Calculated properties

Formula & System & Theory & Remark & Result \\
\hline
bare W(110) & reaction MoCl5 → MoCl4* + Cl* at a full inhibitor layer of trimethoxy(propyl)silane (bound by Si(nPr)(OMe)3 → SiC5H13O2* + CH2O* + ½ H2; 2.0 per nm²), less one molecule per cell,, 1.48 nm² cell & rev-vdW-DF2//r²SCAN+rVV10 & not checked against measurements; from a constrained structure, not a true saddle; other bonds change too; the reference layer relaxed to a lower form & transition-state energy (relative to the separated reactants) -5.74 eV; shift of the transition-state energy by the inhibitor (inhibited less uninhibited surface, each at its best site) 0.40 eV \\
methylated amorphous SiO$_{2}$ as a model for SiOCH, with 2.8 Si–CH$_{3}$ nm⁻² and 1.4 OH nm⁻² & reaction [C2H2O2]H* + RuO4 → [C2H2O2]ORuO2(OH)* at a full inhibitor layer of acetic acid (bound by AcOH + OH* → C2H3O2* + H2O; 0.7 per nm²), 1.45 nm² cell & rev-vdW-DF2//r²SCAN+rVV10 & not checked against measurements; one patch of a glass that a learned potential made; the slab may have a lower form & transition-state energy (relative to the separated reactants) 0.88 eV; activation barrier (from the adsorbed state) 1.34 eV; reaction energy (from the separated reactants to the adsorbed products) -0.57 eV \\
a-Si$_{3}$N$_{4}$ slab terminated by NH$_{2}$ (4.3 nm⁻²) and NH (4.3 nm⁻²) & reaction [C2H3O2]* + MoO2Cl2 → Cl* + [C2H3O2]MoO2Cl at a full inhibitor layer of acetic acid (bound by AcOH + NH2* → C2H3O2* + NH3; 4.3 per nm²), less one molecule per cell,, 1.16 nm² cell & r²SCAN+rVV10 & not checked against measurements; from a constrained structure, not a true saddle; its edge-sharing tetrahedra may be unusually reactive; one patch of a glass that a learned potential made; the slab has a lower form & transition-state energy (relative to the separated reactants) 0.61 eV; activation barrier (from the adsorbed state) 1.92 eV \\
hydroxylated monoclinic ZrO2(-111), with 4.5 bridging OH per nm² & reaction O-H* + MoOCl4 → O-MoOCl3* + HCl, 1.33 nm² cell & rev-vdW-DF2//r²SCAN+rVV10 & r2SCAN+rVV10 missed its lab check on barriers; a lower path may exist & transition-state energy (relative to the separated reactants) -1.60 eV \\
Si(110), with one H on each top Si atom & reaction Si-H* + AsH3 → Si-AsH2* + H2, 1.25 nm² cell & ωB97M-V//r²SCAN+rVV10 with a CCSD(T) cluster correction & r2SCAN+rVV10 missed its lab check on barriers & transition-state energy (relative to the separated reactants) 2.24 eV \\
pristine (100) surface of TiN & reaction [C5H7O2]* + Ru(chd)(CO)3 → [C5H7O2]Ru(chd)(CO)2* + CO (Ru(chd)(CO)3 = tricarbonyl(1,3-cyclohexadiene)ruthenium) at a full inhibitor layer of acetylacetone (enol) (bound by Hacac → C5H7O2* + ½ H2; 3.4 per nm²), 1.78 nm² cell & rev-vdW-DF2//r²SCAN+rVV10 & not checked against measurements; a structure isn't fully relaxed; from a constrained structure, not a true saddle & transition-state energy (relative to the separated reactants) 5.36 eV \\
amorphous Al2O3 with 7.2 OH per nm² & reaction W(CO)6 → W(CO)5* + CO at a full inhibitor layer of aniline (bound by aniline + OH* → C6H6N* + H2O; 4.5 per nm²), less one molecule per cell,, 1.11 nm² cell & r²SCAN+rVV10 & not checked against measurements; from a constrained structure, not a true saddle; one patch of a glass that a learned potential made; the slab has a lower form & transition-state energy (relative to the separated reactants) 2.25 eV; activation barrier (from the adsorbed state) 2.73 eV; shift of the transition-state energy by the inhibitor (inhibited less uninhibited surface, each at its best site) 1.71 eV \\
amorphous Ta$_{2}$O$_{5}$ surface with an OH density of 4.7 nm⁻² & reaction [C2H5O]* + Ru(EtCp)2 → EtCp* + [C2H5O]Ru(EtCp) (Ru(EtCp)2 = bis(ethylcyclopentadienyl)ruthenium) at a full inhibitor layer of ethanol (bound by EtOH + OH* → C2H5O* + H2O; 4.7 per nm²), 1.27 nm² cell & r²SCAN+rVV10 & not checked against measurements; from a constrained structure, not a true saddle; one patch of a glass that a learned potential made; the products lie above the transition state; the slab has a lower form & transition-state energy (relative to the separated reactants) 2.07 eV \\
amorphous HfO$_{2}$ surface with an OH density of 6.7 nm⁻² & reaction O-[C3H9Si]* + Ru(EtCp)2 → O-Ru(EtCp)* + [C3H9Si]EtCp (Ru(EtCp)2 = bis(ethylcyclopentadienyl)ruthenium) at a full inhibitor layer of (dimethylamino)trimethylsilane (bound by SiMe3(NMe2) + H* → SiC3H9* + C2H7N; 2.5 per nm²), 1.19 nm² cell & ωB97M-V//r²SCAN+rVV10 & not checked against measurements; from a constrained structure, not a true saddle; one patch of a glass that a learned potential made & transition-state energy (relative to the separated reactants) 4.19 eV; activation barrier (from the adsorbed state) 5.24 eV \\
clean Mo(110) & reaction GaMe3 → GaMe2* + Me* (GaMe3 = trimethylgallium) at a full inhibitor layer of aniline (bound by aniline → C6H6N* + ½ H2; 2.6 per nm²), 1.54 nm² cell & optB88-vdW//r²SCAN+rVV10 & not checked against measurements; an unconfirmed saddle; its electronic state is in doubt; the inhibitors move aside, over an unknown barrier & transition-state energy (relative to the separated reactants) 1.26 eV; activation barrier (from the adsorbed state) 2.02 eV \\
clean Ru(0001) & reaction [S]* + HfCp(NMe2)3 → NMe2* + [S]Hf(C5H5)(NMe2)2* (HfCp(NMe2)3 = (cyclopentadienyl)tris(dimethylamido)hafnium) at a full inhibitor layer of benzenethiol (bound by PhSH → C6H5* + S* + ½ H2; 1.9 per nm²), 1.57 nm² cell & optB88-vdW//r²SCAN+rVV10 & not checked against measurements; from a constrained structure, not a true saddle & transition-state energy (relative to the separated reactants) 0.67 eV; activation barrier (from the adsorbed state) 1.74 eV \\
ZrSiO$_{4}$ (amorphous) & reaction Zr-O + H2O → Zr-OH + H-O of one molecule with one Zr-O bond, mean over 3 typical bonds & PBE0-D3(BJ) on r²SCAN+rVV10 geometries & barely checked against measurements; a learned potential made the glass; probably about 0.2 eV too low, to judge by coupled cluster on molecules; the search is unsure in glasses with a metal; at some sites the attacked bond doesn't fully break; at some sites a higher saddle may lie on the way; at some sites it includes a lasting rearrangement of the glass & transition-state energy (relative to the free gas and the empty glass) 1.28 eV \\
clean Co(0001) & reaction Ru(EtCp)2 → Ru(EtCp)* + EtCp* (Ru(EtCp)2 = bis(ethylcyclopentadienyl)ruthenium) at a full inhibitor layer of aniline (bound by aniline → C6H6N* + ½ H2; 2.0 per nm²), less one molecule per cell,, 1.47 nm² cell & optB88-vdW//r²SCAN+rVV10 & not checked against measurements; from a constrained structure, not a true saddle; the top may be a constrained point on the way into the layer & transition-state energy (relative to the separated reactants) -0.45 eV; activation barrier (from the adsorbed state) 0.74 eV; shift of the transition-state energy by the inhibitor (inhibited less uninhibited surface, each at its best site) 0.00 eV \\
clean Cu(111) & reaction [C4H9S]* + HfCp(NMe2)3 → NMe2* + [C4H9S]Hf(C5H5)(NMe2)2* (HfCp(NMe2)3 = (cyclopentadienyl)tris(dimethylamido)hafnium) at a full inhibitor layer of diethyl sulfide (bound by Et2S → C4H9S* + ½ H2; 2.7 per nm²), 1.48 nm² cell & r²SCAN+rVV10 & not checked against measurements; an unconfirmed saddle & transition-state energy (relative to the separated reactants) 1.38 eV; activation barrier (from the adsorbed state) 2.12 eV \\
Cu2O(100) with 5.6 bridging OH per nm² (a model of copper's native oxide) & reaction HfCl4 → HfCl3* + Cl* at a full inhibitor layer of ethanol (bound by EtOH + OH* → C2H5O* + H2O; 5.6 per nm²), less one molecule per cell,, 1.43 nm² cell & HSE06-D3(BJ)//r²SCAN+rVV10 & not checked against measurements; a higher saddle may lie on the way & transition-state energy (relative to the separated reactants) -0.89 eV; activation barrier (from the adsorbed state) 0.21 eV; shift of the transition-state energy by the inhibitor (inhibited less uninhibited surface, each at its best site) 0.39 eV \\
amorphous TiO2 with 4.1 OH per nm² & reaction O-[C5H13O2Si]* + Hf(NMe2)4 → O-Hf(NMe2)3* + [C5H13O2Si]NMe2 (Hf(NMe2)4 = tetrakis(dimethylamido)hafnium) at a full inhibitor layer of trimethoxy(propyl)silane (bound by Si(nPr)(OMe)3 + H* → SiC5H13O2* + CH4O; 2.0 per nm²), 1.46 nm² cell & rev-vdW-DF2//r²SCAN+rVV10 & not checked against measurements; from a constrained structure, not a true saddle; one patch of a glass that a learned potential made & transition-state energy (relative to the separated reactants) 0.22 eV; activation barrier (from the adsorbed state) 1.02 eV \\
GeO$_{2}$ (amorphous) & reaction Ge-O + H2 → Ge-H + H-O of one molecule with one Ge-O bond, at one 1.77 Å bond picked for a low transition state, with the attacked Ge bonded to 4 O, and the leaving O to 2 Ge at an angle of 116° to the bond & r²SCAN+rVV10 & barely checked against measurements; a learned potential made the glass; probably about 0.2 eV too low, to judge by coupled cluster on molecules; reducing the cations instead may be far more favourable & transition-state energy (relative to the free gas and the empty glass) 1.32 eV; activation barrier (from the molecule's lowest state beside the bond) 1.42 eV \\
amorphous MoO$_{3}$ with 4.1 OH/nm² (model of the native oxide on Mo) & reaction O-H* + HfCl4 → O-HfCl3* + HCl at a full inhibitor layer of (dimethylamino)trimethylsilane (bound by SiMe3(NMe2) + H* → SiC3H9* + C2H7N; 2.7 per nm²), less one molecule per cell,, 1.46 nm² cell & optB88-vdW//r²SCAN+rVV10 & not checked against measurements; a surface atom is drawn up, over an unknown barrier; an unconfirmed saddle; one patch of a glass that a learned potential made & transition-state energy (relative to the separated reactants) -0.67 eV; activation barrier (from the adsorbed state) 0.61 eV; shift of the transition-state energy by the inhibitor (inhibited less uninhibited surface, each at its best site) -0.01 eV \\